Simulation summary

InPPt4 in P4/mmm, #123, neutral platinum on the indium site (PtIn), 24-atom host supercell, chemical potentials taken from the elemental phases; LAK (remark: doubtful: it includes the strain energy of another functional's geometry); formation energy E_f: 1.8 eV
Au2Mg3Zn2 in Cmmm, #65, neutral interstitial hydrogen atom (H_i), 28-atom host supercell, chemical potentials taken from the elemental phases; r2SCAN+D4; formation energy E_f: 0.5 eV
Sn3Si4C3 in Cm, neutral Si vacancy (next to 3 Si), 30-atom cell, from the pure elements; PET-MAD-S 1.6 (machine-learned potential); formation energy E_f: 1.4 eV
B3CsH3 in Fm-3m, #225, neutral hydrogen vacancy (VH), 28-atom host supercell, chemical potentials taken from the elemental phases; DFT (PBEsol); formation energy E_f: 2.3 eV
Sc6N5 in C2/m, neutral N vacancy (site 2 of 3), 33-atom cell, Sc-rich; MACE-MPA-0 (machine-learned potential); formation energy E_f: 0.2 eV
AgBa2In4Pd3 in C222, #21, neutral barium vacancy (VBa), 30-atom host supercell, chemical potentials taken from the elemental phases; DFT (r2SCAN); formation energy E_f: 3.1 eV
La2Au6Al in P-3m1, neutral Au-on-La antisite, 27-atom cell, from the pure elements; DFT (PBEsol); formation energy E_f: 3.3 eV
CoSi3Zr3 in C2/m, #12, neutral zirconium vacancy (VZr) (10-fold site), 42-atom host supercell, chemical potentials taken from the elemental phases; DFT (r2SCAN); formation energy E_f: 3.8 eV
InAl5As5Sb in Cm, neutral Sb-on-As antisite (site 5 of 5), 36-atom cell, from the pure elements; DFT (r2SCAN); formation energy E_f: 0.8 eV
PPt5Sc in P4/mmm, #123, neutral platinum on the scandium site (PtSc), 28-atom host supercell, chemical potentials taken from the elemental phases; PET-MAD-S 1.6 (machine-learned potential); formation energy E_f: 5.0 eV
Y4Au3Zn in P4/mmm, neutral Zn vacancy, 32-atom cell, from the pure elements; r2SCAN+SOC (remark: doubtful: it includes the strain energy of another functional's geometry); formation energy E_f: 1.3 eV
Si4Sn in Cm, #8, neutral silicon self-interstitial (Si_i), supercell of 30 atoms, under tin-rich conditions; vdW-DF3-opt1 (remark: doubtful: it includes the strain energy of another functional's geometry); formation energy E_f: 2.7 eV
Bi2F12Zn, neutral fluorine vacancy (VF) (site 1 of 6) in a sheet, 30-atom host supercell, chemical potentials taken from the elemental phases; DFT-LDA (remark: doubtful: it includes the strain energy of another functional's geometry); formation energy E_f: 1.8 eV
HgSTe3Zn3 in P3m1, #156, neutral mercury on the zinc site (HgZn) (next to 3 S and 1 Te), 32-atom host supercell, chemical potentials taken from the elemental phases; hybrid DFT (HSE06) (remark: doubtful: it includes the strain energy of another functional's geometry); formation energy E_f: 0.8 eV
InRh5Sc4 in P4/mmm, #123, neutral rhodium vacancy (VRh) (next to 6 Rh and 8 Sc), 40-atom host supercell, chemical potentials taken from the elemental phases; DFT (PBEsol); formation energy E_f: 2.6 eV
CHf3Si in Cmcm, #63, neutral interstitial oxygen atom (O_i), 30-atom host supercell, chemical potentials taken from the elemental phases; DFT (r2SCAN) (remark: doubtful); formation energy E_f: -3.8 eV
F6MgO2V2 in C2, #5, neutral fluorine self-interstitial (F_i), 33-atom host supercell, chemical potentials taken from the elemental phases; r2SCAN+rVV10 (remark: doubtful: it includes the strain energy of another functional's geometry); formation energy E_f: -2.7 eV
GaMg6Zn in C2/m, #12, neutral interstitial carbon atom (C_i), 32-atom host supercell, chemical potentials taken from the elemental phases; SCAN+rVV10 (remark: doubtful: it includes the strain energy of another functional's geometry); formation energy E_f: 0.5 eV
S3SeSnTi, neutral selenium vacancy (VSe) (next to 2 Sn and 1 Ti) in a sheet, 36-atom host supercell, chemical potentials taken from the elemental phases; PET-OMat-S (machine-learned potential); formation energy E_f: 0.9 eV
Zn7S5SeTe in R3m, neutral Zn vacancy (site 6 of 7), 42-atom cell, from the pure elements; hybrid DFT (HSE06) (remark: doubtful: it includes the strain energy of another functional's geometry); formation energy E_f: 4.5 eV
Ge2MoSi4W2 in I4mm, #107, neutral molybdenum vacancy (VMo), 36-atom host supercell, chemical potentials taken from the elemental phases; BEEF-vdW (remark: doubtful: it includes the strain energy of another functional's geometry); formation energy E_f: 3.4 eV
CaLaMg6 in P-6m2, #187, neutral calcium vacancy (VCa), 48-atom host supercell, chemical potentials taken from the elemental phases; hybrid DFT (HSE06) (remark: doubtful: it includes the strain energy of another functional's geometry); formation energy E_f: 1.3 eV
Al2O4Sn in Ama2, #40, neutral aluminum vacancy (VAl), 42-atom host supercell, chemical potentials taken from the elemental phases; DFT (r2SCAN); formation energy E_f: 9.4 eV
CdHg5S6 in P1, #1, neutral mercury on the sulfur site (HgS) (next to 2 Hg), 24-atom host supercell, chemical potentials taken from the elemental phases; rVV10; formation energy E_f: 1.7 eV